HgS4Tl2 [P2_12_12_1] / r2SCAN+rVV10 / volume 25.6 Å³ per atom
BeCo2Fe [Fm-3m] / r2SCAN / volume 10.1 Å³ per atom
K2SiTe4Zn [I-42m] / r2SCAN / volume 32.2 Å³ per atom
AlGeN3Zn [C222] / r2SCAN / volume 11.0 Å³ per atom